Simulation summary

Gd-doped antipolar orthorhombic Pbca Hf₀.₅Zr₀.₅O₂ with 6.25% Gd on the cation sites and 1.56% charge-compensating O vacancies on the O sites, in-plane lattice fixed to the polar phase's (111) plane at -1% biaxial strain, most stable orientation of this phase, one Hf₁₅Zr₁₅Gd₂O₆₃ special quasirandom structure by r²SCAN+rVV10 -> mean qB(Gd) 2.19 e, mean qB(Hf) 2.73 e, mean qB(Zr) 2.68 e, mean qB(O) -1.36 e